DFT results

TASK run on InSiS3 [P-31m], +1% uniaxial deformation along [1-100] finished: theoretical lowest direct band-gap energy E_dir = 2.780 eV
PBEsol+DMFT run on MnFe4PdPt2 [Pmmm], same cell size and shape as MnFe4PdNi2 finished: largest local d moment surviving at long times in the paramagnet = 2.352 μB, max. d-shell μ_inst = 2.945 μB
PET-OMat-S (machine-learned potential) run on FeCu2Au [R-3m] finished: Voigt–Reuss–Hill shear modulus = 33.51 GPa, E_VRH = 93.19 GPa, second-order elastic constant C11 = 193.5 GPa, second-order elastic constant C12 = 134.2 GPa, second-order elastic constant C13 = 101.3 GPa, second-order elastic constant C33 = 216.5 GPa
r2SCAN+rVV10 run on CdGeI4 [C2/m], P = 4 GPa finished: atomic volume = 31 Å3/atom
mBEEF run on Sn3SeTe2 [I4/mmm], P = 3 GPa finished: atomic volume = 28 Å3/atom
vdW-DF run on PtTeSe [P-3m1] finished: density of states within about 0.4 eV of the Fermi energy = 0.352 states/eV per atom
PBEsol run on Cs3MoO3H3 [R3], +1% uniaxial deformation along [1-100] finished: atomic volume = 20 Å3/atom
AM05 run on Ba2SrZr2TiO9 [P-3m1] (remark: doubtful: it includes the strain energy of another functional's geometry) finished: enthalpy of formation = -3.3 eV per atom